First-principles data

Zr₂Pd₃Pt₄ in #12
functional: r2SCAN
single-crystal elastic constant C46: 1.0 GPa

Mg₈In₂Bi in #12
functional: r2SCAN
orbital-resolved DOS at EF for In 5s (eV⁻¹ per In atom): 0.11
orbital-resolved DOS at EF for In 5p (eV⁻¹ per In atom): 0.50
orbital-resolved DOS at EF for Bi 6s (eV⁻¹ per Bi atom): 0.028
orbital-resolved DOS at EF for Bi 6p (eV⁻¹ per Bi atom): 0.38

La2MgCu3Zn4 in P-4m2
functional: r2SCAN
orbital-resolved DOS at EF for La 5d (eV⁻¹ per La atom): 1.34
orbital-resolved DOS at EF for La 4f (eV⁻¹ per La atom): 0.14
orbital-resolved DOS at EF for Cu 3d (eV⁻¹ per Cu atom): 0.093
orbital-resolved DOS at EF for Zn 3d (eV⁻¹ per Zn atom): 0.010

TlFeF₃ in #65
functional: r2SCAN+U
density of states effective mass for electrons: 0.85 m₀
effective density of states in the conduction band at room temperature: 1.9e+19 cm^-3
CB1–CB2 separation within the CBM spin channel: 0.78 eV
hole DOS effective mass: 30 m₀
valence band effective density of states Nv at room temperature: 4.2e+21 cm^-3
E(VB) − E(VB−1) in the spin channel of the valence-band maximum: 1.82 eV

C₁₆H₁₉BrO₃S in #2
functional: r2SCAN+rVV10
number of electrons in occupied 2p states per C atom: 2.8
occupied C 2p band center relative to the valence band maximum: -4.80 eV
number of electrons in occupied 1s states per H atom: 0.7
occupied H 1s band center relative to the valence band maximum: -5.03 eV
number of electrons in occupied 2p states per O atom: 4.5
occupied O 2p band center relative to the valence band maximum: -4.13 eV

SrAgCrTe₃ in #11
functional: r2SCAN+rVV10
Néel temperature: 123 K
mean-field transition temperature TMF: 329 K
Curie–Weiss temperature: 304 K
energy width of the spin-wave spectrum: 90 meV
maximum magnon velocity v_max: 5.9 km/s
slowest spin-wave velocity vsw: 1.4 km/s

MoGaGe in #43
functional: r2SCAN
real part of the relative permittivity at 633 nm: 12
imaginary part of the relative permittivity at 633 nm: 23

Ag₂CdSnSe₃S in #8
functional: r2SCAN+rVV10
B/G: 4.48
longitudinal acoustic velocity: 3.52 km/s
shear wave velocity: 1.46 km/s
average sound velocity: 1.65 km/s
ΘD: 165 K
κph,min: 0.40 W m-1 K-1

Ba₈RhPt₂In in #10
functional: r2SCAN
electric field gradient Vzz at Rh: -2.11 ×10²¹ V/m²
asymmetry parameter of the electric field gradient at Rh: 0.91
electric field gradient Vzz at In: 7.26 ×10²¹ V/m²
asymmetry parameter of the electric field gradient at In: 0.77
size of the In NMR quadrupolar coupling CQ: 135 MHz
highest nuclear quadrupole resonance frequency of indium: 21.5 MHz

AcCr₄Se₈ in #166
functional: r2SCAN+rVV10
occupied Se 4p band center relative to the Fermi level: -2.71 eV

NiCuAs₂ in #164
functional: r2SCAN
number of electrons in occupied 4p states per As atom: 3.6
occupied As 4p band center relative to the Fermi level: -4.04 eV

Cr₂Ti₄O₁₁ in #2
functional: r2SCAN+U
hull distance: 30 meV atom⁻¹
density: 4.46 g/cm^3

Ag6Al in I4/mmm
functional: r2SCAN
R(450 nm): 70 %
R(550 nm): 72 %
R(633 nm): 74 %
R(650 nm): 81 %

C2H6AlCl3Te in Pbcm
functional: r2SCAN + SOC
spin-orbit-induced spin splitting in the valence band: 0.00 meV
spin-splitting parameter α of the valence band: 0.00 eV Å
spin-splitting energy ΔE (CB): 0.00 meV
conduction band spin splitting parameter αc: 0.00 eV Å

Fe2Ti3Sb(PO4)6 in P1
functional: r2SCAN+U
cell volume per atom: 12.4 Å^3/atom

K6NpO6 in R-3
functional: r2SCAN
magnetization: 0.048 T

Tl2TcI4Cl2 in C2/m
functional: r2SCAN+rVV10 shifted to the HSE06 gap
calculated absorption onset relative to the band gap: 0.39 eV
photon energy hν at the 10 per micron onset of direct absorption: 2.22 eV
α_dir(589 nm): 3.7 per μm
ideal solar conversion efficiency of a 0.5 micron thick PV cell without phonon-assisted absorption: 20.3 %

TaMoSi in #189
functional: r2SCAN
orbital-resolved DOS at EF for Ta 5d (eV⁻¹ per Ta atom): 0.23
orbital-resolved DOS at EF for Mo 4d (eV⁻¹ per Mo atom): 0.56
orbital-resolved DOS at EF for Si 3p (eV⁻¹ per Si atom): 0.072

Sc5HfNi6 in Immm
functional: r2SCAN
first-neighbor distance r(Hf–Ni): 2.66 angstrom
first-neighbor distance r(Sc–Ni): 2.70 angstrom

BiUS₄ in #10
functional: r2SCAN+rVV10 shifted to the HSE06 gap
refractive index n (λ → ∞): 2.73
ion-clamped dielectric constant: 7.44
optical constant n at 589 nm: 2.97
double refraction at long wavelengths: 0.498
birefringence at 589 nm: 0.644
photon energy hν at the 1 per micron onset of direct absorption: 2.65 eV

ordered Mg₀.₅Cd₀.₅Se in #26
functional: r2SCAN+rVV10 shifted to the HSE06 gap
refractive index n (λ → ∞): 2.26
ion-clamped dielectric constant: 5.11
optical constant n at 589 nm: 2.40
double refraction at long wavelengths: 0.013
birefringence at 589 nm: 0.013
photon energy hν at the 1 per micron onset of direct absorption: 2.62 eV

LaYRh4Si4 in P4/mmm
functional: r2SCAN
g(EF): 0.46 per eV per atom

Mn2GaO4 in P4122
functional: r2SCAN+U shifted to the HSE06 gap
refractive index n (λ → ∞): 2.04
ion-clamped dielectric constant: 4.15
optical constant n at 589 nm: 2.11
double refraction at long wavelengths: 0.175
birefringence at 589 nm: 0.215
V-number: 15

Cm6IrCl11 in C2/m
functional: r2SCAN+rVV10
M_tot: 0.00 μB per formula unit